DFT results

crystal & symmetry & case & theory & remark & result \\
\hline
Pt$_2$Ta & Immm, no. 71 & neutral V$_{Ta}$, simulation box of 27 atoms & r²SCAN & - & density of states within about 0.4 eV of the Fermi level 0.521 states/eV per atom \\
Ta6Nb2CN3 & P2/m & Sb substituting for Nb, 1 in 4 & PBEsol & - & density of states within about 0.4 eV of the Fermi level 0.453 states/eV per atom \\
Rh4LiSn7 & C2/m & close pair & r²SCAN & - & density of states within about 0.4 eV of the Fermi level 0.431 states/eV per atom \\
Cu$_6$AgCo & P4/mmm, no. 123 & neutral Co$_{Ag}$, simulation box of 32 atoms & BEEF-vdW & - & density of states within about 0.4 eV of the Fermi level 0.773 states/eV per atom; spin polarisation near the Fermi level -60.13 %; net spin moment of the cell 5.717 μB; largest spin moment on one atom 1.407 μB \\
CuBa & R-3m, no. 166 & neutral V$_{Ba}$, simulation box of 28 atoms & HSE06 & doubtful: the average over energy may be far from the value at the Fermi level itself, and can even change the other way & density of states within about 0.4 eV of the Fermi level 0.629 states/eV per atom \\
CoRh$_2$Hf & P4/mmm, no. 123 & neutral Rh$_{Hf}$, simulation box of 32 atoms & rMS-RPBEl & - & density of states within about 0.4 eV of the Fermi level 0.837 states/eV per atom; spin polarisation near the Fermi level -23.24 %; net spin moment of the cell 20.64 μB; largest spin moment on one atom 2.064 μB \\
Al$_6$Cu$_7$ & R-3m, no. 166 & Co$_{Cu}$ (12-fold site), sublattice concentration 1/28 & HSE06 & - & density of states within about 0.4 eV of the Fermi level 0.259 states/eV per atom \\
Pd$_3$ZrGe$_2$ & Pmc2$_1$, no. 26 & Na$_{Zr}$, sublattice concentration 1/4 & MS0 & - & density of states within about 0.4 eV of the Fermi level 0.439 states/eV per atom \\
In$_2$AgAuCu & P3m1, no. 156 & - & GAM & doubtful & density of states within about 0.4 eV of the Fermi level 0.250 states/eV per atom \\
LaMg$_2$Si$_2$ & P4/mmm, no. 123 & Zn$_{Si}$, sublattice concentration 1/16 & PBEsol & - & density of states within about 0.4 eV of the Fermi level 0.349 states/eV per atom \\
MnRh5Se8 & I-4m2 & P substituting for Se (next to 4 Rh), 1 in 16 & r²SCAN & - & density of states within about 0.4 eV of the Fermi level 0.440 states/eV per atom; spin polarisation near the Fermi level 9.31 %; net spin moment of the cell 7.378 μB; largest spin moment on one atom 4.131 μB \\
GaZn$_3$Pt$_4$Ca$_2$ & P-4m2, no. 115 & neutral V$_{Pt}$ (site 2 of 3), simulation box of 30 atoms & PBEsol & - & density of states within about 0.4 eV of the Fermi level 0.354 states/eV per atom \\
B2 AlPd & Pm-3m, no. 221 & Pt$_{Al}$, Pt doping level: 12.5% & SCAN & - & density of states within about 0.4 eV of the Fermi level 0.344 states/eV per atom \\
ZrPd9Sb2 & P4/mmm & neutral O interstitial, 24-atom cell & HISS & - & density of states within about 0.4 eV of the Fermi level 0.311 states/eV per atom \\
PtNbS$_2$Te$_2$ & - & 2D slab & PBEsol & - & density of states within about 0.4 eV of the Fermi level 0.480 states/eV per atom \\
MgSr$_2$Ba & C2/m, no. 12 & neutral Sr$_{Ba}$, simulation box of 32 atoms & r²SCAN & - & density of states within about 0.4 eV of the Fermi level 1.104 states/eV per atom \\
GaZn$_5$Mn$_2$ & Pbam, no. 55 & - & r²SCAN & - & density of states within about 0.4 eV of the Fermi level 0.383 states/eV per atom; spin polarisation near the Fermi level -34.09 %; largest spin moment on one atom 3.527 μB \\
Sc$_2$La$_5$Mg & I4mm, no. 107 & neutral Mg$_{i}$, simulation box of 32 atoms & HSE12 & - & density of states within about 0.4 eV of the Fermi level 0.896 states/eV per atom \\
Re$_2$Mo$_2$S$_5$Te$_3$ & Pm, no. 6 & neutral V$_{Re}$ (4-fold site), simulation box of 48 atoms & HSE06 & - & density of states within about 0.4 eV of the Fermi level 0.265 states/eV per atom \\
Au$_4$Si & C222$_1$, no. 20 & - & PBEsol & - & density of states within about 0.4 eV of the Fermi level 0.158 states/eV per atom \\
HfSc$_2$Ba$_3$O$_9$ & P-3m1, no. 164 & neutral V$_{Ba}$ (site 1 of 2), simulation box of 30 atoms & PBEsol & - & density of states within about 0.4 eV of the Fermi level 0.949 states/eV per atom \\
ZnRh$_4$Ge$_2$ & P4/mmm, no. 123 & In$_{Zn}$, sublattice concentration 1/4 & BEEF-vdW & - & density of states within about 0.4 eV of the Fermi level 0.338 states/eV per atom \\
Al$_2$Co$_9$V & P4/mmm, no. 123 & - & r²SCAN & doubtful & density of states within about 0.4 eV of the Fermi level 0.753 states/eV per atom; spin polarisation near the Fermi level -52.41 %; largest spin moment on one atom 1.572 μB \\
Ta3Sn & Pm-3n & - & optPBE-vdW & - & density of states within about 0.4 eV of the Fermi level 1.003 states/eV per atom \\